Computed values

Crystal	Space group	Theory	Plasma frequency ω$_p$ [eV]	Root-mean-square Fermi velocity [×10⁵ m/s]	Interconnect figure of merit ρλ [×10⁻¹⁶ Ω m²]	Minimum unscreened plasma frequency [eV]	Largest principal plasma frequency [eV]	Best-axis ρλ [×10⁻¹⁶ Ω m²]
Ce2 Se6 Tl3 V1	C2/m	r2SCAN+rVV10	0.59	0.51	135	0.08	0.99	51.5